Simulation summary

With DFT-PBEsol, we obtain for Cd1 Ge2 Pd1 Pt1 (I4̄m2) (remark: without LO-TO splitting) a top zone-centre optical mode of 286 1/cm.
With PBEsol+D3(BJ), we obtain for C2 Hg1 N2 Se2 (P2₁/c) (remark: doubtful: it includes the strain energy of another functional's geometry) a formation energy from the elements of 0.48 eV/atom.
Calculations on Co1 Ta4 (Ibam) with EAM (force field) (remark: doubtful: it relaxed to a cell whose proportions differ from the given one's by over 8%) yield a mean atomic volume of 16.1 Å³ per atom.
Calculations on stibnite Sb2S3 (Pnma) (+1.5% uniaxial strain along [001], other dimensions held) with rev-vdW-DF2 yield a CBM effective mass of 0.42 m_0.